Computed values

compound & space group & case & functional & remark & defect formation enthalpy ΔH$_f$ [eV] \\
\hline
Cd2InGa3O8 & R-3m & neutral Cd-on-Ga antisite, 28-atom cell, from the pure elements & MACE-MPA-0 (machine-learned potential) & - & 3.4 \\
ordered Mg$_{0.5}$Cd$_{0.5}$SnO$_3$ & R3 & $\mathrm{V_{Sn}}$ (q = 0) center (site 2 of 2), vs. pure elements, 40 atoms/cell & PET-OMat-S (machine-learned potential) & - & 10.0 \\
ordered GaSe$_{0.875}$S$_{0.125}$ & P3m1 & $\mathrm{V_{Se}}$ (q = 0) center (site 2 of 7), vs. pure elements, 48 atoms/cell & PBE+D4 & doubtful: it includes the strain energy of another functional's geometry & 2.8 \\
Pb$_4$Ti$_2$Sb$_2$O$_{13}$ & Imm2 & $\mathrm{V_{O}}$ (q = 0) center (site 5 of 7), vs. pure elements, 42 atoms/cell & PBE & - & 2.8 \\